DFT results

According to HISS, V_O + 2 N (replacing 2 O beside the vacancy) near the a-InGaZnO4/a-SiO2 interface (model no. 2) (2.3 Å into the a-InGaZnO4 from interface 1) (remark: one site in one model; a metastable level in HSE06; the defect moves or rebonds away from this site; includes a wider rearrangement of the stack; an unsure charge correction; its depth differs with its charge; the same calculation in HSE06 missed its lab check) has a (+2/+1) charge transition level above the VBM of amorphous InGaZnO4 of 1.91 eV.

At the r2SCAN+rVV10 level, one Cd atom on unsupported monolayer h-BN with one missing N atom (binding site reached from above the sheet) (remark: this method missed its lab check) shows a z − z_mid, with z_mid the mid-plane of the sheet of 2.73 Å.